DFT results

According to N12-SX, HgZn2S3 (100) in Imm2, #44 (3.9 Å film) has an electron affinity of 3.19 eV.
According to DFT-r2SCAN, CoGa2 (001) in Cmcm, #63 (17.2 Å film) has an E_surf of 1.49 J m⁻².
At the DFT-r2SCAN level, W substituting for Ti (14-fold site) in Ti2Ni2Cu2InAl in P-4m2 (1 in 8) shows a density of states within about 0.4 eV of the Fermi energy of 0.405 states/eV per atom.
According to SevenNet-0 (machine-learned potential), a neutral Cs monovacancy in Cs2TaOCl5 in I4mm, #107 (36-atom cell, from the pure elements) has a formation energy E_f of 3.43 eV.
At the DFT-HSE06 level, a (001) film of Y2PtSi (about 7 Å thick (on the ordered crystal's own axes), with La for the outermost Y) shows a density of states within about 0.2 eV of the Fermi energy of 0.196 states/eV per atom.
At the DFT-HSE06 level, a thin (101)-oriented layer of Hf3Ru2Pd (about 12 Å thick ({310} on the underlying cubic axes), with Os for the outermost Ru) shows a calculated Eg of 0.00 eV.
According to DFT-HSE06, a F-on-O substitution (site 1 of 3) in keatite (SiO2) (1 in 24) has a cell parameter a of 7.553 angstrom, a c of 8.804 angstrom and a volumetric strain based on volume per atom of -1.754 %.
At the DFT-PBEsol level, Sc4P3Se in Pm-3m shows an incompressibility of 103 GPa.
According to N12, a Sn-on-Ge substitution in GdCuGe in P6_3/mmc, #194 (1 in 8) (remark: doubtful: it includes the strain energy of another functional's geometry) has a ΔE_sub of 0.44 eV.
According to MS-PBEl, a Be-on-Ga substitution (next to 1 As, 2 P and 1 Sb) in Ga3PAsSb in Pmn2_1, #31 (1 in 12) has a calculated widest DOS gap near the Fermi level EF of 0.280 eV and a calculated gap between the highest occupied and lowest unoccupied levels of 0.000 eV.
At the DFT-HSE06 level, K2PtTeSe in C2/m shows a mixing energy relative to K2PtTe2 and K2PtSe2 in the Immm structure of 15.59 meV atom⁻¹.
According to DSH, a W-on-Ge substitution in GeSe2 in I-42d, #122 (1 in 10) has a calculated widest DOS gap near the Fermi level EF of 1.730 eV and a calculated gap between the highest occupied and lowest unoccupied levels of 1.730 eV. Experiment gives undoped GeSe2 (amorphous) an optical gap of 2.2 eV (optical absorption).
At the DFT-HSE06 level, α-VIr (100) (5.8 Å film) (remark: doubtful: it includes the strain energy of another functional's geometry) shows an E_surf of 3.47 J m⁻².
According to DFT-HSE06, the (001) surface of Au3CuIn in P21/c (8.3 Å film) (remark: doubtful) has a density of states within about 0.2 eV of the Fermi energy of 0.289 states/eV per atom.
According to DFT (LDA), a 2D sheet of BSe has an ionization energy of 5.90 eV.
According to DFT-PBEsol, the (10-10) surface of Hf2AsP in R-3m (4.3 Å film) has a calculated Eg of 0.00 eV.
According to DFT-HSE06, a neutral Se monovacancy (4-fold site) in NaAlSe2 in C2/m, #12 (32-atom cell, from the pure elements) has a formation energy E_f of 3.35 eV.
At the DFT-r2SCAN level, NbMoCr2C2 (110) in P4mm, #99 (8.6 Å film) shows a ⟨dNN⟩ of 2.010 angstrom, a film thickness (nucleus to nucleus) of 6.893 angstrom and a closest atom–atom distance of 1.934 angstrom.
According to HSE06+D3, Hf3Se4Te2 in C2/m, #12 has a cell volume per atom of 27.5 Å³/atom.
At the optPBE-vdW level, a thin (110)-oriented layer of Ru2AuAl3 (about 11 Å thick (on the ordered crystal's own axes)) shows an electron work function of 4.90 eV.
According to revTPSS, the neutral Sb self-interstitial in In2GaSb3 in Cm, #8 (30-atom cell, from the pure elements) (remark: doubtful: it includes the strain energy of another functional's geometry) has a formation energy E_f of 1.93 eV.
According to DFT-HSE06, a neutral Pd monovacancy (next to 8 Pd and 6 Sn) in Mn2Pd7Sn3 in I4/mmm, #139 (24-atom cell) has a density of states within about 0.4 eV of the Fermi energy of 0.323 states/eV per atom, a spin polarization ratio near the Fermi energy of -2.01 %, a net spin magnetisation per cell of 18.34 Bohr magnetons and a largest single-site spin moment (m_max) of 4.491 Bohr magnetons.
According to SOGGA, CsHg2InSe4 (001) in I222, #23 (13.8 Å film) has an electron affinity of 3.95 eV.
According to DFT-PBEsol, Ti2MoNi9 in P4/mmm, #123 has a density of states within about 0.4 eV of the Fermi energy of 1.108 states/eV per atom.